Calculated properties

tetragonal Ga6MgZn (#123) by HSEsol -> density of states within about 0.4 eV of the Fermi energy 0.331 states/eV per atom
YMn2Ga2C (P4/mmm) by PBEsol -> density of states within about 0.4 eV of the Fermi energy 0.583 states/eV per atom, spin polarisation near the Fermi level -20.17 %, maximum local spin moment 0.878 Bohr magnetons